Al2NP(11-20) surface in P3m1, 10.5 Å film / hybrid DFT (HSE06) / calculated minimum direct band gap: 1.821 eV